Simulation summary

| formula | symmetry | functional | minimum optical phonon frequency ω<sub>min</sub> at the Γ point (imaginary modes negative) [cm-1] | average high-frequency dielectric constant | orientationally averaged refractive index in the long-wavelength limit |
|---|---|---|---|---|---|
| BeCdZn<sub>2</sub>Se<sub>4</sub> | No. 160 | DFT-r2SCAN | 33.53 | 6.257 | 2.501 |